Calculations on gaseous BCl2(OtBu) (name: (tert-butoxy)dichloroborane) with CCSD(T)//ωB97X-D3(BJ) (remark: not checked against measurements; the ion is at best metastable; a dipole-bound anion wouldn't show in this basis) yield an adiabatic EA of -0.29 eV.
With ωB97M-V//ωB97X-D3(BJ), we obtain for gaseous ScCl2(PMe3) (name: dichloro(trimethylphosphine)scandium) (remark: not checked against measurements) an adiabatic EA of 0.43 eV.
With ωB97M-V//ωB97X-D3(BJ), we obtain for gaseous CoCp(NMe3) (name: (cyclopentadienyl)(trimethylamine)cobalt) (remark: not checked against measurements; the ion is at best metastable; a dipole-bound anion wouldn't show in this basis) an adiabatic electron affinity EA_ad (anion fragments into a weakly bound complex) of -0.59 eV.
Calculations on gaseous GeCl2(CO) (name: carbonyldichlorogermanium) with r2SCAN-D4//ωB97X-D3(BJ) (remark: not checked against measurements; another form is lower in this method) yield an adiabatic electron affinity EA_ad (anion fragments into a weakly bound complex) of 1.50 eV and a vertical detachment energy (VDE) of the anion as a loosely bound fragment complex of 1.79 eV.